{"formula": "NH2/NH-terminated amorphous Si3N4 (4.3 NH2/nm², 4.3 NH/nm²)", "case": "reaction N-H* + HfCl4 → N-HfCl3* + HCl at a full inhibitor layer of benzotriazole (bound by benzotriazole + NH2* → C6H4N3* + NH3; 3.4 per nm²), less one molecule per cell,, 1.16 nm² cell, gas at 10 Pa", "xc": "transition-state theory on HSE06-D3(BJ)//r2SCAN+rVV10", "remark": "not checked against measurements; from a constrained structure, not a true saddle; its edge-sharing tetrahedra may be unusually reactive; one patch of a glass that a learned potential made; the slab has a lower form; with estimated vibrations", "log10 of net reaction events per site per second at 150 °C, disregarding competing reactions": -2.5, "log10 of net reaction events per site per second at 250 °C, disregarding competing reactions": 0.7, "log10 of net reaction events per site per second at 350 °C, disregarding competing reactions": 0.8}
{"formula": "non-crystalline SiO2 with 4.1 surface OH groups per square nanometer", "case": "reaction O-[C4H12NSi]* + Hf(NO3)4 → O-Hf(NO3)3* + [C4H12NSi]NO3 at a full inhibitor layer of bis(dimethylamino)dimethylsilane (bound by SiMe2(NMe2)2 + H* → SiC4H12N* + C2H7N; 2.1 per nm²), less one molecule per cell,, 1.45 nm² cell, gas at 10 Pa", "xc": "transition-state theory on HSE06-D3(BJ)//r2SCAN+rVV10", "remark": "not checked against measurements; one patch of a glass that a learned potential made; the reference layer relaxed to a lower form; the slab has a lower form; with estimated vibrations", "log10 of net reaction events per site per second at 150 °C, disregarding competing reactions": -20.1, "log10 of net reaction events per site per second at 250 °C, disregarding competing reactions": -16.8, "log10 of net reaction events per site per second at 350 °C, disregarding competing reactions": -14.5}
{"formula": "non-crystalline HfO2 with 6.7 surface OH groups per square nanometer", "case": "reaction O-H* + HfCl4 → O-HfCl3* + HCl at a full inhibitor layer of 2,2,6,6-tetramethyl-3,5-heptanedione (enol) (bound by Hthd + OH* → C11H19O2* + H2O; 1.7 per nm²), less one molecule per cell,, 1.19 nm² cell, gas at 10 Pa", "xc": "transition-state theory on r2SCAN+rVV10", "remark": "not checked against measurements; an unconfirmed saddle; one patch of a glass that a learned potential made; with estimated vibrations", "log10 of net reaction events per site per second at 150 °C, disregarding competing reactions": 1.7, "log10 of net reaction events per site per second at 250 °C, disregarding competing reactions": 4.0, "log10 of net reaction events per site per second at 350 °C, disregarding competing reactions": 4.1}
{"formula": "bare tungsten(110)", "case": "reaction HfCp(NMe2)3 → Hf(C5H5)(NMe2)2* + NMe2* (HfCp(NMe2)3 = (cyclopentadienyl)tris(dimethylamido)hafnium) at a full inhibitor layer of acetic acid (bound by AcOH → C2H3O2* + ½ H2; 7.4 per nm²), less one molecule per cell,, 1.48 nm² cell, gas at 10 Pa", "xc": "transition-state theory on optB88-vdW//r2SCAN+rVV10", "remark": "not checked against measurements; from a constrained structure, not a true saddle; the final products' energy is unknown; the inhibitors move aside, over an unknown barrier; with estimated vibrations", "log10 of net reaction events per site per second at 150 °C, disregarding competing reactions": -62.0, "log10 of net reaction events per site per second at 250 °C, disregarding competing reactions": -51.5, "log10 of net reaction events per site per second at 350 °C, disregarding competing reactions": -44.3}
{"formula": "bare (001) face of TiSi2 in the C54 structure (Strukturbericht notation)", "case": "reaction HfCl4 → HfCl3* + Cl* at a full inhibitor layer of pyridine (bound by pyridine → C5H4N* + H*; 3.8 per nm²), less one molecule per cell,, 1.57 nm² cell, gas at 10 Pa", "xc": "transition-state theory on rev-vdW-DF2//r2SCAN+rVV10", "remark": "not checked against measurements; a higher saddle may lie on the way; the product can fall back, so it assumes a further step that takes 1 s; the slab has a lower form; with estimated vibrations", "log10 of net reaction events per site per second at 150 °C, disregarding competing reactions": -10.6, "log10 of net reaction events per site per second at 250 °C, disregarding competing reactions": -11.3, "log10 of net reaction events per site per second at 350 °C, disregarding competing reactions": -11.6}
{"formula": "bare ruthenium(0001)", "case": "reaction HfCp(NMe2)3 → Hf(C5H5)(NMe2)2* + NMe2* (HfCp(NMe2)3 = (cyclopentadienyl)tris(dimethylamido)hafnium) at a full inhibitor layer of butanal (bound by butanal → C4H7O* + ½ H2; 3.8 per nm²), less one molecule per cell,, 1.57 nm² cell, gas at 10 Pa", "xc": "transition-state theory on optB88-vdW//r2SCAN+rVV10", "remark": "not checked against measurements; from a constrained structure, not a true saddle; the inhibitors move aside, over an unknown barrier; the product can fall back, so it assumes a further step that takes 1 s; the top may be a constrained point on the way into the layer; with estimated vibrations", "log10 of net reaction events per site per second at 150 °C, disregarding competing reactions": -6.1, "log10 of net reaction events per site per second at 250 °C, disregarding competing reactions": -7.0, "log10 of net reaction events per site per second at 350 °C, disregarding competing reactions": -9.1}
{"formula": "bare copper(110)", "case": "reaction Hf(NMe2)4 → Hf(NMe2)3* + NMe2* (Hf(NMe2)4 = tetrakis(dimethylamido)hafnium) at a full inhibitor layer of butanethiol (bound by BuSH → C4H9S* + ½ H2; 5.6 per nm²), less one molecule per cell,, 1.08 nm² cell, gas at 10 Pa", "xc": "transition-state theory on r2SCAN+rVV10", "remark": "not checked against measurements; a surface atom is drawn up, over an unknown barrier; from a constrained structure, not a true saddle; the final products' energy is unknown; the inhibitors move aside, over an unknown barrier; with estimated vibrations", "log10 of net reaction events per site per second at 150 °C, disregarding competing reactions": -39.7, "log10 of net reaction events per site per second at 250 °C, disregarding competing reactions": -33.2, "log10 of net reaction events per site per second at 350 °C, disregarding competing reactions": -28.7}
{"formula": "non-crystalline Al2O3 with 7.2 surface OH groups per square nanometer", "case": "reaction O-H* + MoOF4 → O-MoOF3* + HF at a full inhibitor layer of acetylacetone (enol) (bound by Hacac + OH* → C5H7O2* + H2O; 3.6 per nm²), less one molecule per cell,, 1.11 nm² cell, gas at 10 Pa", "xc": "transition-state theory on optB88-vdW//r2SCAN+rVV10", "remark": "not checked against measurements; from a constrained structure, not a true saddle; one patch of a glass that a learned potential made; the slab has a lower form; the top may be a constrained point on the way into the layer; with estimated vibrations", "log10 of net reaction events per site per second at 250 °C, disregarding competing reactions": 3.6, "log10 of net reaction events per site per second at 400 °C, disregarding competing reactions": 2.6, "log10 of net reaction events per site per second at 550 °C, disregarding competing reactions": 2.0}
{"formula": "bare Mo(110)", "case": "reaction SiH2(NEt2)2 → C8H21N2Si* + H* (by C-H scission; SiH2(NEt2)2 = bis(diethylamino)silane) at a full inhibitor layer of aniline (bound by aniline → C6H6N* + ½ H2; 2.6 per nm²), 1.54 nm² cell, gas at 10 Pa", "xc": "transition-state theory on r2SCAN+rVV10", "remark": "not checked against measurements; assumes that the H is carried off; with estimated vibrations", "log10 of net reaction events per site per second at 150 °C, disregarding competing reactions": -24.6, "log10 of net reaction events per site per second at 250 °C, disregarding competing reactions": -20.6, "log10 of net reaction events per site per second at 350 °C, disregarding competing reactions": -17.8}
{"formula": "bare TiN(100) slab", "case": "reaction Ru(PhEt)(Et-chd) → Ru(PhEt)* + Et-chd* (Ru(PhEt)(Et-chd) = (1-ethyl-1,4-cyclohexadiene)(ethylbenzene)ruthenium) at a full inhibitor layer of ethanol (bound by EtOH → C2H5O* + ½ H2; 6.7 per nm²), 1.78 nm² cell, gas at 10 Pa", "xc": "transition-state theory on r2SCAN+rVV10", "remark": "not checked against measurements; a surface atom is drawn up, over an unknown barrier; from a constrained structure, not a true saddle; its electronic state is in doubt; the final products' energy is unknown; with estimated vibrations", "log10 of net reaction events per site per second at 150 °C, disregarding competing reactions": -69.8, "log10 of net reaction events per site per second at 250 °C, disregarding competing reactions": -56.8, "log10 of net reaction events per site per second at 350 °C, disregarding competing reactions": -47.8}
{"formula": "non-crystalline TiO2 with 4.1 surface OH groups per square nanometer", "case": "reaction [C6H5N]H* + Ti(NMe2)4 → [C6H5N]Ti(NMe2)3* + HNMe2 (Ti(NMe2)4 = tetrakis(dimethylamido)titanium) at a full inhibitor layer of aniline (bound by aniline + OH* → C6H6N* + H2O; 2.7 per nm²), 1.46 nm² cell, gas at 10 Pa", "xc": "transition-state theory on r2SCAN+rVV10", "remark": "not checked against measurements; one patch of a glass that a learned potential made; with estimated vibrations", "log10 of net reaction events per site per second at 150 °C, disregarding competing reactions": -6.4, "log10 of net reaction events per site per second at 250 °C, disregarding competing reactions": -6.5, "log10 of net reaction events per site per second at 350 °C, disregarding competing reactions": -6.5}
{"formula": "amorphous MoO3 with 4.1 OH per nm² (a model of molybdenum's native oxide)", "case": "reaction [C2H3O2]* + Hf(NMe2)4 → NMe2* + [C2H3O2]Hf(NMe2)3* (Hf(NMe2)4 = tetrakis(dimethylamido)hafnium) at a full inhibitor layer of acetic acid (bound by AcOH + OH* → C2H3O2* + H2O; 4.1 per nm²), 1.46 nm² cell, gas at 10 Pa", "xc": "transition-state theory on HSE06-D3(BJ)//r2SCAN+rVV10", "remark": "not checked against measurements; a lower path may exist; a structure isn't fully relaxed; from a constrained structure, not a true saddle; includes a rearrangement of the surface; one patch of a glass that a learned potential made; the product can fall back, so it assumes a further step that takes 1 s; the reference layer relaxed to a lower form; with estimated vibrations", "log10 of net reaction events per site per second at 150 °C, disregarding competing reactions": -9.8, "log10 of net reaction events per site per second at 250 °C, disregarding competing reactions": -9.5, "log10 of net reaction events per site per second at 350 °C, disregarding competing reactions": -10.6}